DFT results

Task: estimate the DFT-PBE result for rhombohedral PbSnS2 (R-3m, #166).
Answer: Voigt–Reuss–Hill shear modulus 30.82 GPa, isotropic Young's modulus in the Voigt–Reuss–Hill (VRH) scheme 76.92 GPa, C11 90.10 GPa, C12 25.38 GPa, C13 37.04 GPa and C33 78.63 GPa

Task: estimate the MACE-MPA-0 (machine-learned potential) result for trigonal Mg3Cd5O8 (P3m1, #156).
Answer: Voigt–Reuss–Hill shear modulus 25.90 GPa, isotropic Young's modulus in the Voigt–Reuss–Hill (VRH) scheme 71.04 GPa, C11 121.8 GPa, C12 66.94 GPa, C13 74.47 GPa and C33 165.5 GPa

Q: What does DFT-PBE give for antifluorite K2S?
A: The Voigt–Reuss–Hill shear modulus is 9.71 GPa, the isotropic Young's modulus in the Voigt–Reuss–Hill (VRH) scheme is 24.77 GPa, the C11 is 34.23 GPa, the C12 is 10.49 GPa and the C44 is 8.49 GPa.

Q: What does PET-OMat-S (machine-learned potential) give for orthorhombic NiFe7B4 (Cmm2, #35)?
A: The Voigt–Reuss–Hill shear modulus is 119.6 GPa, the isotropic Young's modulus in the Voigt–Reuss–Hill (VRH) scheme is 305.9 GPa, the isotropic Poisson ratio (VRH) is 0.279, the longitudinal acoustic velocity (polycrystalline average) is 7.183 km/s, the transverse sound velocity vt of the polycrystalline aggregate is 3.974 km/s and the elastic-constant Debye temperature TD is 633.5 K.

Task: estimate the PET-OMAD-S (machine-learned potential) result for YScAlN3 (Cm).
Answer: Voigt–Reuss–Hill shear modulus 115.0 GPa, isotropic Young's modulus in the Voigt–Reuss–Hill (VRH) scheme 288.1 GPa, isotropic Poisson ratio (VRH) 0.253, longitudinal acoustic velocity (polycrystalline average) 8.345 km/s, transverse sound velocity vt of the polycrystalline aggregate 4.800 km/s and elastic-constant Debye temperature TD 708.3 K

Q: What does MACE-MPA-0 (machine-learned potential) give for trigonal Pb2CGe (P3m1, #156)?
A: The Voigt–Reuss–Hill shear modulus is 17.89 GPa, the isotropic Young's modulus in the Voigt–Reuss–Hill (VRH) scheme is 47.91 GPa, the C11 is 70.54 GPa, the C12 is 36.26 GPa, the C13 is 38.42 GPa and the C33 is 79.99 GPa.

Task: estimate the PET-MAD-S 1.6 (machine-learned potential) result for MoSi2-type Ti2Zn (remark: doubtful: it relaxed to a cell whose proportions differ from the given one's by over 8%).
Answer: Voigt–Reuss–Hill shear modulus 48.46 GPa, isotropic Young's modulus in the Voigt–Reuss–Hill (VRH) scheme 126.4 GPa, C11 151.0 GPa, C12 77.65 GPa, C13 98.41 GPa and C33 120.2 GPa

Q: What does PET-MAD-S 1.6 (machine-learned potential) give for rhombohedral ScInN2 (R-3m, #166)?
A: The Voigt–Reuss–Hill shear modulus is 114.2 GPa, the isotropic Young's modulus in the Voigt–Reuss–Hill (VRH) scheme is 286.4 GPa, the C11 is 384.3 GPa, the C12 is 109.4 GPa, the C13 is 95.04 GPa and the C33 is 374.3 GPa.

Q: What does PET-OMat-S+D3(BJ) (machine-learned potential) give for trigonal PbSi3C4 (P3m1, #156)?
A: The Voigt–Reuss–Hill shear modulus is 123.5 GPa, the isotropic Young's modulus in the Voigt–Reuss–Hill (VRH) scheme is 298.2 GPa, the C11 is 345.6 GPa, the C12 is 82.10 GPa, the C13 is 62.58 GPa and the C33 is 425.5 GPa.

Task: estimate the MACE-MPA-0 (machine-learned potential) result for tetragonal HfTaB2 (P4/mmm, #123) (lattice fixed to that of HfTaC2).
Answer: Voigt–Reuss–Hill shear modulus 156.8 GPa, isotropic Young's modulus in the Voigt–Reuss–Hill (VRH) scheme 410.5 GPa, C11 559.2 GPa, C12 366.9 GPa, C13 148.4 GPa and C33 779.6 GPa

Q: What does DFT-PBEsol give for tetragonal SnSi5 (I-4m2, #119) (lattice fixed to that of GeSi5)?
A: The Voigt–Reuss–Hill shear modulus is 48.38 GPa, the isotropic Young's modulus in the Voigt–Reuss–Hill (VRH) scheme is 127.0 GPa, the C11 is 180.1 GPa, the C12 is 71.83 GPa, the C13 is 88.01 GPa and the C33 is 157.6 GPa.

Q: What does PET-OMat-S (machine-learned potential) give for tetragonal Mn3Cu3Sn2 (P4mm, #99)?
A: The Voigt–Reuss–Hill shear modulus is 46.30 GPa, the isotropic Young's modulus in the Voigt–Reuss–Hill (VRH) scheme is 120.3 GPa, the C11 is 140.4 GPa, the C12 is 76.77 GPa, the C13 is 79.78 GPa and the C33 is 148.4 GPa.